Task: estimate the r2SCAN+rVV10 result for trigonal SnV2Br6 [#150].
Answer: magnetization M 0.0 Bohr magnetons per atom

Task: estimate the r²SCAN result for A15 V3Sb [#223].
Answer: magnetization M 0.0 Bohr magnetons per atom

Task: estimate the r²SCAN result for NiPd4 [I4/m].
Answer: magnetization M 0.5 Bohr magnetons per atom

Task: estimate the r²SCAN result for MgZn3O4 [Cmcm].
Answer: magnetization M 0.0 Bohr magnetons per atom

Q: What does r²SCAN give for monoclinic silver trifluoride (AgF3) [#15]?
A: The magnetization M is 0.0 Bohr magnetons per atom.

Q: What does r²SCAN give for monoclinic VB3 [#12]?
A: The magnetization M is 0.0 Bohr magnetons per atom.

Q: What does r²SCAN give for cubic zirconium monoxide (ZrO) [#221]?
A: The magnetization M is 0.0 Bohr magnetons per atom.

Task: estimate the r2SCAN+rVV10 result for orthorhombic Be2AsBr [#33].
Answer: magnetization M 0.0 Bohr magnetons per atom

Task: estimate the r²SCAN result for orthorhombic SrAgAsS3 [#31].
Answer: magnetization M 0.0 Bohr magnetons per atom

Q: What does r2SCAN+rVV10 give for rhombohedral ordered GeTe0.75Se0.25 [#160]?
A: The magnetization M is 0.0 Bohr magnetons per atom.

Q: What does r2SCAN+rVV10 give for rhombohedral ScInSi2Se6 [#146]?
A: The magnetization M is 0.0 Bohr magnetons per atom.

Q: What does r²SCAN give for monoclinic Rh3Pt4As4P10 [#14]?
A: The magnetization M is 0.0 Bohr magnetons per atom.

Task: estimate the r2SCAN+rVV10 result for Lu2MgHfTe6 [P-31m].
Answer: magnetization M 0.0 Bohr magnetons per atom

Q: What does r²SCAN give for rhombohedral YZn8Co15S32 [#166]?
A: The magnetization M is 0.0 Bohr magnetons per atom.

Q: What does r²SCAN give for Co18Ge17B [Imm2]?
A: The magnetization M is 0.0 Bohr magnetons per atom.

Task: estimate the r2SCAN+rVV10 result for Y5Ge3 [P63/mcm].
Answer: magnetization M 0.0 Bohr magnetons per atom